We ran r2SCAN+rVV10 on Ca2Cu (Pnma) and found that its modulus of rigidity (G) is 12.4 GPa, its Young's modulus is 32.1 GPa, its transverse contraction ratio is 0.29, its mass density is 2.64 g/cm³, its bulk modulus B is 25.4 GPa and its universal anisotropy index A^U is 0.30.
When As2 Pd7 Sn1 Te2 (I4/mmm) is calculated with r2SCAN, the 4s-projected electron count per As site in the occupied bands is 1.7, the EF-referenced center of mass of the occupied As 4s partial DOS is -11.63 eV, the 4p-projected electron count per As site in the occupied bands is 3.4, the EF-referenced center of mass of the occupied As 4p partial DOS is -3.87 eV, the 5s-projected electron count per Te site in the occupied bands is 1.8 and the EF-referenced center of mass of the occupied Te 5s partial DOS is -11.64 eV.
When Pd4 Ru1 Zn5 (Pmmm) is calculated with r2SCAN, the average QTAIM charge of Ru is -0.34 e, the average QTAIM charge of Pd is -0.47 e and the average QTAIM charge of Zn is 0.44 e.
When Cu2 Ti1 Zn1 (F-43m) is calculated with r2SCAN, the Ti 3d PDOS at EF (states/eV/Ti atom) is 1.21, the Cu 3d PDOS at EF (states/eV/Cu atom) is 0.12 and the Zn 3d PDOS at EF (states/eV/Zn atom) is 0.018.
We ran r2SCAN+rVV10 on Mg2ScCl6 (P-1) and found that its electric field gradient (EFG) Vzz at scandium nuclei is -2.67 ×10²¹ V/m², its asymmetry parameter of the electric field gradient at Sc is 0.83, its absolute value of eQV_zz/h at the scandium nucleus is 14.2 MHz and its highest nuclear quadrupole resonance frequency of scandium is 2.82 MHz.
When Hf3 Ti1 (Imm2) is calculated with r2SCAN, the interband contribution to ε2 at 3 eV is 17 and the interband contribution to ε2 at 5 eV is 8.3.
When Ni2VSe3 (P21/m) is calculated with r2SCAN+rVV10, the Ni–Se nearest-neighbor distance is 2.31 Å and the V–Se nearest-neighbor distance is 2.40 Å.
When K3 Na1 S8 U3 (R-3m) is calculated with r2SCAN+rVV10, the energy above hull (E_hull) is 39 meV per atom, the atomization energy per atom is 4.82 eV atom⁻¹, the mass density is 4.50 g/cm³ and the formation enthalpy with spin-orbit coupling is -1.718 eV atom⁻¹.
We ran r2SCAN on AuIn5S8 (F-43m) and found that its mean Au Bader volume is 26.1 Å3, its mean In Bader volume is 16.1 Å3 and its mean S Bader volume is 26.6 Å3.
We ran r2SCAN+U on Ba3 O8 Ti3 (P-1) and found that its stiffness coefficient c45 is 1.0 GPa, its stiffness coefficient c46 is -1.3 GPa and its stiffness coefficient c56 is -3.0 GPa.
We ran r2SCAN+rVV10 on C₁₅H₁₁FN₂O₃S (P-1) and found that its calculated minimum direct band gap is 2.74 eV.
We ran r2SCAN on Pd6BiSb2 (P-62m) and found that its Pd 4d PDOS at EF (states/eV/Pd atom) is 0.42, its Bi 6s PDOS at EF (states/eV/Bi atom) is 0.12, its Bi 6p PDOS at EF (states/eV/Bi atom) is 0.69, its Sb 5s PDOS at EF (states/eV/Sb atom) is 0.17 and its Sb 5p PDOS at EF (states/eV/Sb atom) is 0.61.
When F3 Ir1 (R-3c) is calculated with r2SCAN+SOC, the hole-band spin splitting is 0.00 meV, the linear-in-k valence-band spin-splitting parameter is 0.00 eV Å, the magnitude of the conduction-band spin splitting is 0.00 meV and the conduction-band spin-splitting constant α is 0.00 eV Å.
When C1 N1 Sn2 V4 (P-3m1) is calculated with r2SCAN, the interband contribution to ε2 at 3 eV is 15 and the interband contribution to ε2 at 5 eV is 12.
When Ag2 Cl5 V1 (Imm2) is calculated with r2SCAN+U+rVV10, the formation enthalpy is -1.0 eV atom⁻¹.
When C1 Sc1 Y1 (P2₁/m) is calculated with r2SCAN+rVV10, the modulus of rigidity (G) is 34.6 GPa, the Young's modulus is 89.2 GPa, the transverse contraction ratio is 0.29, the mass density is 3.95 g/cm³, the bulk modulus B is 69.0 GPa and the universal anisotropy index A^U is 3.9.